1. ZnO, Au-on-Zn substitution, charge 0, spin 1/2, about Cs symmetry, nucleus: O with 4 Zn at 1.98 Å, 3.23 Å from the atom with the most spin: HSE06 quadrupole coupling eQVzz/h of ¹⁷O -0.45 MHz, field-gradient asymmetry η 0.77, net spin on the atom (in its Voronoi cell) 0.009 electrons, net s spin on the atom (in its PAW sphere) 0.001 electrons, net p spin on the atom (in its PAW sphere) 0.006 electrons
2. clean (110)-oriented RuAl surface, surface Al atom (bonded to 6 Ru and 3 Al, and to O of the adsorbate; 0.1 Å above the adsorbate-free surface's top heavy atom) beside reacted MoOCl4 (split into Cl3MoO (on Al and Ru) and Cl (on Al and Ru)), coverage 1.00 per nm²: r2SCAN+rVV10 (remark: other products may be lower) shortest bond length Al-Ru 2.51 Å, longest bond length Al-Ru 2.77 Å, shortest bond length Al-Al 2.95 Å, longest bond length Al-Al 2.98 Å, bond length Al-O (to the adsorbate) 1.92 Å
3. Ge(100)-(2×1), with one OH and one H on each dimer, and every OH on the same side of the row, band of the Ge-O stretch of OH bonded to Ge (2 modes per cell) at the reacting site after the step O-H* + SiMe3(NMe2) → O-SiMe3* + HNMe2, 1.3 nm² cell: PBEsol (remark: the product may have lower forms) harmonic wavenumber (intensity-weighted mean) 642 cm-1
4. Pca2₁ Hf0.5Zr0.5O2 with 6.25% La on cation sites, compensated by vacancies on 1.56% of O sites, (001) film at -1% biaxial strain, one quasi-random Hf15Zr15La2O63 cell: PBEsol (remark: not checked against measurements) lattice constant a 5.219 Å, lattice constant b 5.010 Å, lattice constant c 5.137 Å